- a shorted capacitor of polar (Pca21) Hf0.5Zr0.5O2 (001) between RuAl(110) electrodes, 8 cation planes thick, ordered alloy, CsCl-type RuAl strained to fit the film, abrupt single-domain model, polarization counted from cubic fluorite, with 1/2 O removed for each outermost cation at its top interface, polarized away from the top interface: r2SCAN+rVV10 (remark: not checked against measurements) shift of the top interface's electron barrier from the stoichiometric interface's -0.21 eV
- short-circuited RuO₂(100)/Hf₀.₅Zr₀.₅O₂(001)/RuO₂(100) capacitor with a polar Pca2_1 film and O-terminated electrodes, 8 cation planes thick, ordered alloy, rutile RuO2 strained to fit the film, abrupt single-domain model, polarization counted from cubic fluorite, with 1 O added for each outermost cation at its top interface, polarized away from the top interface: LDA on r2SCAN+rVV10 geometries (remark: not checked against measurements; sensitive to spin; sensitive to spin in the reference capacitor; the reference film became distorted at an interface) shift of the top interface's electron barrier from the stoichiometric interface's 0.20 eV
- ferroelectric Pca2_1 Hf₀.₅Zr₀.₅O₂(001) film sandwiched between W(110) electrodes under short-circuit conditions, 8 cation planes thick, ordered alloy, bcc W strained to fit the film, abrupt single-domain model, polarization counted from cubic fluorite, with Zr in place of all the outermost cations at its top interface, polarized away from the top interface: PBEsol on r2SCAN+rVV10 geometries (remark: not checked against measurements) shift of the top interface's electron barrier from the stoichiometric interface's 0.05 eV